First-principles data

r2SCAN predicts that GaBi in I4/m (remark: doubtful) has a density of states N(E) averaged over approximately EF ± 0.2 eV of 0.468 states/eV per atom.
PBEsol+U+SOC predicts that NdBiTe in P4/nmm, No. 129 (remark: doubtful) has a density of states N(E) averaged over approximately EF ± 0.2 eV of 0.119 states/eV per atom.
r²SCAN+rVV10 predicts that cubic CaVO3 in Pm-3m, No. 221 has a density of states N(E) averaged over approximately EF ± 0.2 eV of 0.303 states/eV per atom, a spin polarization ratio near the Fermi energy of 71.71 % and a largest on-site spin moment of 0.823 μ_B.
HSEsol gives ScIr2In in Fm-3m a density of states N(E) averaged over approximately EF ± 0.2 eV of 0.088 states/eV per atom.
HISS predicts that Si2C3 in Imma, No. 74 (cell parameters taken from Ge2C3) has a density of states N(E) averaged over approximately EF ± 0.2 eV of 0.178 states/eV per atom.
r2SCAN gives MgIr2Pb2 in Pmmn, No. 59 (cell parameters taken from MgIr2Sn2) a density of states N(E) averaged over approximately EF ± 0.2 eV of 0.392 states/eV per atom.
vdW-DF-cx predicts that Ru2AgCu4 in R3m, No. 160 ((0001) biaxial strain, ε = +2.25%) has a density of states N(E) averaged over approximately EF ± 0.2 eV of 0.892 states/eV per atom.
PBEsol+SOC predicts that Mo8Cr in I4/mmm, No. 139 has a density of states N(E) averaged over approximately EF ± 0.2 eV of 0.638 states/eV per atom.